DFT results

With r²SCAN, we obtain for the (011) face of Ag1 Cr1 S2 Se2 Sn1 (Imm2) (remark: may be polar) a surface energy of 0.4 J/m².
With r2SCAN+rVV10, we obtain for In2 Te6 Zn3 (C2) a crystallographic density Dx of 5.70 g cm⁻³, an E_compound − E_competing phases of 10 meV/atom and a cohesive energy of 2.79 eV/atom.
With r²SCAN, we obtain for the (104) surface of NdCu2Ge2 (I4/mmm) a surface energy of 1.2 J/m².
Calculations on Gd2Mo4O15 (P-1) with r²SCAN yield a modulus of rigidity (G) of 33 GPa and a Young's modulus of 84 GPa.
Calculations on Cu1 Lu1 O2 (R-3m) with r2SCANh yield a theoretical smallest direct gap of 3.76 eV, a theoretical band gap with SOC of 3.58 eV, a crystallographic density Dx of 7.77 g cm⁻³ and an E_compound − E_competing phases of 16 meV/atom.
With r²SCAN, we obtain for As1 Hf1 Mn1 (Pnma) a maximum local magnetic moment of 2.92 μ_B, a saturation magnetic polarisation Js of 0.00 T, an abs(P(EF)) of 0.00 % and an energy change from FM to the most stable non-FM ordering of -15 meV per magnetic atom.
With r²SCAN, we obtain for the (001) face of tetragonal PbBi2Nb2O9 (remark: perhaps lowered by a distortion) a surface energy of 0.8 J/m².
Calculations on the (310) face of Fe13 Ga3 (Pm-3m) with r²SCAN yield a surface energy of 2.2 J/m².
With r2SCAN+rVV10, we obtain for the (001) face of Bi1 Na1 Rh1 (Pnma) an electron work function of 2.3 eV.
Calculations on Ge1 Te4 Zn2 (I-4) with r2SCAN+rVV10 yield a crystallographic density Dx of 5.72 g cm⁻³ and a cohesive energy of 2.80 eV/atom.
Calculations on Cd1 Cs1 P1 (P63/mmc) with HSE yield a ΔEf of -0.4 eV/atom.
With G0W0 with spin-orbit coupling, we obtain for Ag1 F4 La1 (P4/mmm) a theoretical electronic band gap of 6.2 eV.